First-principles data

| Compound | Symmetry | Case | Functional | Remark | Result |
|---|---|---|---|---|---|
| Ru₂NiAl₃ | No. 123 | - | r²SCAN | - | reflectance at 589 nm 43.25 %; refractive index at a wavelength of 589 nm 2.248; k (589 nm) 2.301; refractive index at a wavelength of 193 nm 2.261; k (193 nm) 1.547 |
| Ba₄Hf₃RuO₁₂ | No. 123 | - | PBEsol | doubtful | ΔHf -3.11 eV atom⁻¹ |
| chromium phosphide | No. 109 | on the lattice of VP | HSE06 | - | magnetic moment per atom 0.78 μ_B/atom |
| LaCuAg3Si2 | Amm2 | +3% biaxial strain in the (001) plane, other dimensions held | PBEsol | doubtful | strain-induced change in total energy 20.75 meV/atom |
| Mo₃Pt₁₂Al | No. 123 | - | r²SCAN | doubtful | ΔHf -0.32 eV atom⁻¹ |
| LiH₃NBr | No. 4 | on the lattice of LiH3NI | DD-RSH-CAM | - | calculated energy gap 7.66 eV |
| 1T-HfS2 | P-3m1 | +2% uniaxial strain along [0001] | rev-vdW-DF2 | - | hole effective mass mh* harmonically averaged over directions 0.748 m0; strain-induced change in total energy 0.762 meV/atom; stress along the uniaxial loading direction (positive for tension) 0.670 GPa |
| Ga₆InN₂As₅ | No. 8 | - | mBEEF | doubtful: it includes the strain energy of another functional's geometry | ΔHf -0.21 eV atom⁻¹ |
| CdMn₃Se₂Te₂ | No. 160 | - | HISS | not the ground state | magnetic moment per atom 1.88 μ_B/atom |
| Mg₂HgZnSeTe₃ | No. 25 | - | PET-OMat-S (machine-learned potential) | without LO-TO splitting | highest phonon wavenumber at q = 0 (without LO–TO splitting) 267 cm⁻¹ |
| CdSiP2 | I-42d | -0.75% biaxial strain in the (001) plane | TASK | - | electron band mass 0.34 m0 |
| InGa₂ | No. 139 | +3% biaxial strain in the (001) plane | PBEsol | doubtful: the k-mesh, or the interpolation on it, may be too coarse | atomic volume 21.2 Å³/atom |
| Ga₃Al₂P₄Sb | No. 44 | +4.5% biaxial strain in the (001) plane | r²SCAN | - | atomic volume 22.9 Å³/atom |
| BAl₃AsSb₃ | No. 156 | - | PET-OMat-S (machine-learned potential) | without LO-TO splitting | highest phonon wavenumber at q = 0 (without LO–TO splitting) 514 cm⁻¹ |
| Tl₂MnAlF₇ | No. 74 | - | PBE+U | - | ΔHf -2.99 eV atom⁻¹ |
| PbFI | - | two-dimensional crystal | SevenNet-0 (machine-learned potential) | - | lowest zone-center optical phonon frequency (negative if imaginary) 33.16 cm⁻¹ |
| NaLa2TaO6 | P21/c | -0.5% biaxial strain in the (001) plane | PET-OMAD-S (machine-learned potential) | - | atomic volume 14.0 Å³/atom |
| silver aluminum sulfide | No. 156 | - | HSE06 | - | electron band mass 0.22 m0 |
| Cs2CdF4 | I4/mmm | - | r²SCAN | - | atomic volume 21.1 Å³/atom |
| MgBi₂O₄ | No. 12 | at 6 GPa | r2SCAN0+SOC | - | calculated energy gap 3.79 eV |
| NaCuC₂ | No. 123 | - | PBEsol | without LO-TO splitting | highest phonon wavenumber at q = 0 (without LO–TO splitting) 1969 cm⁻¹ |
| SnHgZnTe₃ | No. 107 | at 1 GPa | AM05 | - | density of electronic states g(E) within roughly 0.2 eV on either side of the Fermi level 0.357 states/eV per atom |
| Pb₃SnCd₂Te₆ | No. 164 | P-3m1 order with 17% unlike pairs | HSE06 | - | atomic volume 31.8 Å³/atom |
| SrLaAsSe | R3m | - | TPSSh | - | calculated energy gap 1.31 eV |
| Sr3AsClBr2 | P4/mmm | +1% biaxial strain in the (001) plane, other dimensions held | r²SCAN | - | hole effective mass mh* harmonically averaged over directions 0.427 m0; strain-induced change in total energy 1.627 meV/atom; half-trace of the in-plane stress tensor (compression negative) 0.866 GPa |
| CO2 | Fm-3m | - | WC | doubtful: it includes the strain energy of another functional's geometry | ΔHf 2.20 eV atom⁻¹ |
| Y₄Al₅Zn | No. 38 | +1% uniaxial strain along [100], other dimensions held | r2SCAN+SOC | - | density of electronic states g(E) within roughly 0.2 eV on either side of the Fermi level 0.723 states/eV per atom |
| V₂Sn₃S₆Se₄ | No. 156 | +2% uniaxial strain along [11-20] | rev-vdW-DF2 | - | magnetic moment per atom 0.14 μ_B/atom |
| Mg2Y3Sn | P-3m1 | +2.4% biaxial strain in the (0001) plane | PBEsol | - | density of electronic states g(E) within roughly 0.2 eV on either side of the Fermi level 0.760 states/eV per atom; strain-induced change in total energy 12.11 meV/atom; half-trace of the in-plane stress tensor (compression negative) 3.035 GPa |
| Cu₂ZnSiS₃Te | No. 9 | - | PET-OMat-S (machine-learned potential) | - | ΔHf -0.40 eV atom⁻¹ |
| LuVNO | No. 123 | +3% biaxial strain in the (001) plane | HSE06 | - | max. atomic spin moment ms 2.521 μ_B; strain-induced change in total energy 27.29 meV/atom; half-trace of the in-plane stress tensor (compression negative) 11.09 GPa |
| In2Tl2Al3P7 | R3m | - | SevenNet-0 (machine-learned potential) | - | ΔHf -0.24 eV atom⁻¹ |